Crystal	Symmetry	Functional	Magnetic moment [μ_B/atom]
Ag4TiY	Cmmm, No. 65	r2SCAN	0.21